Q: What does r2SCAN meta-GGA give for Co2FeB in Pnma (+2.4% biaxial strain in the (010) plane)?
A: The lattice constant a is 5.391 Å, the lattice constant b is 6.380 Å, the lattice constant c is 4.547 Å, the density is 7.837 g/cm³, the mean distance to the nearest neighbour is 2.077 Å and the shortest distance from Fe to its first shell of neighbours is 2.173 Å.